Simulation summary

* ZrMo₂VS₈ (Imm2, no. 44), indium atom occupying a molybdenum lattice site, 1 out of 4: DFT-r2SCAN average DOS within approximately ±0.4 eV of the Fermi level 0.433 states/eV per atom, electron spin polarization in an energy window around E_F 28.82 %, cell spin magnetic moment 2.054 μ_B, highest spin magnetic moment among all atomic sites 1.075 μ_B
* La₄Pt₃Zn (Pmm2, no. 25), neutral lanthanum monovacancy (next to 3 Pt and 4 Zn), 32-site supercell: r²SCAN+SOC average DOS within approximately ±0.4 eV of the Fermi level 0.756 states/eV per atom
* SnSi₅ (Cmc2₁, no. 36), gallium atom occupying a silicon lattice site (site 2 of 5), 1 out of 30: rev-vdW-DF2 average DOS within approximately ±0.4 eV of the Fermi level 0.081 states/eV per atom
* LaFeAl₁₁ (P1̄, no. 2), neutral lanthanum interstitial, 26-site supercell: DFT-HSE06 average DOS within approximately ±0.4 eV of the Fermi level 0.404 states/eV per atom
* L12 TaCo₃ (Pm3̄m, no. 221), manganese atom occupying a tantalum lattice site, 1 out of 8: DFT-r2SCAN average DOS within approximately ±0.4 eV of the Fermi level 0.710 states/eV per atom, electron spin polarization in an energy window around E_F -74.83 %, cell spin magnetic moment 21.94 μ_B, highest spin magnetic moment among all atomic sites 3.555 μ_B
* VCrPd₁₄ (P4/mmm, no. 123), neutral palladium monovacancy (site 2 of 5), 32-site supercell: DFT-PBEsol (remark: doubtful) average DOS within approximately ±0.4 eV of the Fermi level 1.257 states/eV per atom, electron spin polarization in an energy window around E_F 5.72 %, cell spin magnetic moment 3.281 μ_B, highest spin magnetic moment among all atomic sites 2.600 μ_B
* ScIn₃Bi₂O₄ (Amm2, no. 38): DFT-PBEsol average DOS within approximately ±0.4 eV of the Fermi level 0.252 states/eV per atom, highest Γ-point phonon frequency of the simulation cell 635.7 cm^-1
* Cu3Au-type PdCu₃, hafnium atom occupying a palladium lattice site, 1 out of 8: DFT-PBEsol average DOS within approximately ±0.4 eV of the Fermi level 0.389 states/eV per atom
* TaPtSe₃Te (Cm, no. 8): rVV10 average DOS within approximately ±0.4 eV of the Fermi level 0.502 states/eV per atom, G_Hill 18.64 GPa, E_Hill 48.28 GPa, VRH Poisson's ratio 0.295
* YPt₃Ga₃ (R3̄, no. 148): DFT-PBEsol average DOS within approximately ±0.4 eV of the Fermi level 0.261 states/eV per atom
* YNi₄Zn₈ (C2/m, no. 12): r²SCAN+rVV10 average DOS within approximately ±0.4 eV of the Fermi level 0.490 states/eV per atom
* MgZr₃Ti₂ (P4/mmm, no. 123), silver atom occupying a magnesium lattice site, 1 out of 4: EV93 average DOS within approximately ±0.4 eV of the Fermi level 1.160 states/eV per atom
* SCOC (I4/mmm, no. 139), iodine atom occupying a chlorine lattice site, 1 out of 10: rev-vdW-DF2 average DOS within approximately ±0.4 eV of the Fermi level 0.130 states/eV per atom
* Ti₄SiC₂Sb (P6̄m2, no. 187), neutral antimony monovacancy, 32-site supercell: MS-B86bl average DOS within approximately ±0.4 eV of the Fermi level 0.505 states/eV per atom
* RuCu₃Al₄ (P4/mmm, no. 123), silicon atom occupying an aluminum lattice site, 1 out of 16: DFT-PBEsol average DOS within approximately ±0.4 eV of the Fermi level 0.331 states/eV per atom
* Fe8Al5ZnGe2 (I4mm), middle pair: DFT-HSE06 average DOS within approximately ±0.4 eV of the Fermi level 0.276 states/eV per atom, electron spin polarization in an energy window around E_F -13.09 %, cell spin magnetic moment 19.36 μ_B, highest spin magnetic moment among all atomic sites 3.041 μ_B
* Fe7Ni (I4/mmm), neutral Fe vacancy (site 1 of 3), 32-atom cell: DFT-r2SCAN average DOS within approximately ±0.4 eV of the Fermi level 0.553 states/eV per atom, electron spin polarization in an energy window around E_F -52.99 %, cell spin magnetic moment 77.86 μ_B, highest spin magnetic moment among all atomic sites 3.007 μ_B
* Hf6TiC5N2 (Cm): DFT-PBEsol average DOS within approximately ±0.4 eV of the Fermi level 0.198 states/eV per atom
* Pt₃Pd₁₃ (Amm2, no. 38), neutral platinum antisite on the palladium site (site 7 of 7), 32-site supercell: DFT-r2SCAN average DOS within approximately ±0.4 eV of the Fermi level 1.603 states/eV per atom
* Pd2Te3 (R-3m): MGGAC average DOS within approximately ±0.4 eV of the Fermi level 0.531 states/eV per atom
* TiAu8 (I4/mmm), neutral Au vacancy (next to 10 Au and 2 Ti), 27-atom cell: SOGGA11 average DOS within approximately ±0.4 eV of the Fermi level 0.705 states/eV per atom
* Nb₂TiVS₈ (Cmmm, no. 65): DFT-PBEsol average DOS within approximately ±0.4 eV of the Fermi level 0.582 states/eV per atom, highest Γ-point phonon frequency of the simulation cell 424.6 cm^-1
* MgAg₂Sn (P4/mmm, no. 123), neutral tin antisite on the silver site, 32-site supercell: HSE12s average DOS within approximately ±0.4 eV of the Fermi level 0.280 states/eV per atom
* ScCoIn₅ (P4/mmm, no. 123): DFT-HSE06 average DOS within approximately ±0.4 eV of the Fermi level 0.303 states/eV per atom